At the r²SCAN level, copper magnesium tungsten oxide (CuMg2WO6) (space group P1) shows a magnitude of the Cu spin magnetic moment with spin-orbit coupling of 0.63 μ_B. At the r²SCAN level, the V-W-Fe compound V3WFe2 (space group P4/mmm) shows a magnitude of the W spin magnetic moment with spin-orbit coupling of 0.28 μ_B, a magnitude of the Fe spin magnetic moment with spin-orbit coupling of 2.47 μ_B and a total spin magnetization with SOC of 1.26 μB per formula unit. At the r²SCAN level, YbSc3B4O12 (space group P-1) shows a magnitude of the Yb spin magnetic moment with spin-orbit coupling of 0.86 μ_B and a total spin magnetization with SOC of 0.92 μB per formula unit. According to r²SCAN, the Mn-Ni-Pt compound MnNiPt3 (space group Cmcm) has a magnitude of the Mn spin magnetic moment with spin-orbit coupling of 3.88 μ_B and a magnitude of the Ni spin magnetic moment with spin-orbit coupling of 1.01 μ_B. At the r²SCAN level, the Fe-Pt-Al compound FePtAl2 (space group P4/mmm) shows a magnitude of the Fe spin magnetic moment with spin-orbit coupling of 2.25 μ_B and a total spin magnetization with SOC of 2.01 μB per formula unit. At the r²SCAN level, HfCoGe2 (space group P4/nmm) shows a magnitude of the Co spin magnetic moment with spin-orbit coupling of 0.90 μ_B. According to r²SCAN, zirconium tungsten telluride (Zr6WTe2) (space group P-62m) has a magnitude of the W spin magnetic moment with spin-orbit coupling of 0.19 μ_B and a total spin magnetization with SOC of 1.05 μB per formula unit. At the r²SCAN+rVV10 level, NpBr3F (space group Ima2) shows a magnitude of the Np spin magnetic moment with spin-orbit coupling of 2.34 μ_B and a total spin magnetization with SOC of 2.88 μB per formula unit. At the r²SCAN+rVV10 level, NH4ReCl6 (space group C2/c) shows a magnitude of the Re spin magnetic moment with spin-orbit coupling of 1.20 μ_B and a total spin magnetization with SOC of 1.94 μB per formula unit. According to r²SCAN+U+rVV10, FeTl2Br2F2 (space group C2/m) has a magnitude of the Fe spin magnetic moment with spin-orbit coupling of 3.33 μ_B. At the r²SCAN+U+rVV10 level, CsHg2MnBr8 (space group P-1) shows a magnitude of the Mn spin magnetic moment with spin-orbit coupling of 3.98 μ_B and a total spin magnetization with SOC of 4.01 μB per formula unit. At the r²SCAN level, the V-Fe-Pt compound VFe2Pt9 (space group P4/mmm) shows a magnitude of the V spin magnetic moment with spin-orbit coupling of 1.45 μ_B and a magnitude of the Fe spin magnetic moment with spin-orbit coupling of 3.60 μ_B. At the r²SCAN+rVV10 level, potassium gadolinium manganese telluride (KGdMnTe3) (space group Cmcm) shows a magnitude of the Gd spin magnetic moment with spin-orbit coupling of 7.01 μ_B and a magnitude of the Mn spin magnetic moment with spin-orbit coupling of 4.25 μ_B. At the r²SCAN level, francium thallium europium fluoride (Fr2TlEuF6) (space group Fm-3m) shows a magnitude of the Eu spin magnetic moment with spin-orbit coupling of 5.86 μ_B. At the r²SCAN+U level, PuCs2O2F4 (space group C2/m) shows a magnitude of the Pu spin magnetic moment with spin-orbit coupling of 1.53 μ_B and a total spin magnetization with SOC of 1.87 μB per formula unit. At the r²SCAN+rVV10 level, sodium copper manganese telluride (NaCuMnTe3) (space group P2_1/m) shows a magnitude of the Mn spin magnetic moment with spin-orbit coupling of 3.85 μ_B and a total spin magnetization with SOC of 3.37 μB per formula unit. According to r²SCAN+U, sodium cadmium uranium chloride (Na2CdUCl8) (space group P2/m) has a magnitude of the U spin magnetic moment with spin-orbit coupling of 1.76 μ_B and a total spin magnetization with SOC of 1.89 μB per formula unit. According to r²SCAN, yttrium nickel antimonide (YNi2Sb) (space group P6_3/mmc) has a magnitude of the Ni spin magnetic moment with spin-orbit coupling of 0.21 μ_B and a total spin magnetization with SOC of 0.38 μB per formula unit. According to r²SCAN+U, magnesium nickel tungsten oxide (Mg2NiWO6) (space group R3) has a magnitude of the Ni spin magnetic moment with spin-orbit coupling of 1.69 μ_B. At the r²SCAN level, the Ti-Au-Zn compound Ti2AuZn2 (space group P4/mbm) shows a magnitude of the Ti spin magnetic moment with spin-orbit coupling of 0.33 μ_B. At the r²SCAN+U level, radium yttrium molybdenum oxide (Ra2YMoO6) (space group Immm) shows a magnitude of the Mo spin magnetic moment with spin-orbit coupling of 0.54 μ_B. According to r²SCAN, hafnium vanadium palladium arsenide (Hf2VPd4As4) (space group Pm) has a magnitude of the V spin magnetic moment with spin-orbit coupling of 1.69 μ_B and a total spin magnetization with SOC of 1.37 μB per formula unit. According to r²SCAN, plutonium tungsten nitride (PuWN3) (space group Ama2) has a magnitude of the Pu spin magnetic moment with spin-orbit coupling of 4.07 μ_B. At the r²SCAN level, rubidium copper neptunium sulfide (RbCuNpS3) (space group Cmcm) shows a magnitude of the Np spin magnetic moment with spin-orbit coupling of 2.82 μ_B and a total spin magnetization with SOC of 2.88 μB per formula unit.